According to r²SCAN+rVV10, a single Ne atom on free-standing single-layer 1H-WSe₂ with a monovacancy in the upper Se plane (at the transition state for permeation) (remark: bonds of the sheet break open; new bonds form within the sheet) has a mean in-plane outward displacement of the nearest Se atoms from the guest (pore widening) of 0.60 Å, a maximum displacement of the membrane atoms of 1.64 Å, a distortion energy of the sheet of 5.39 eV and a total m_spin of 0.00 μ_B.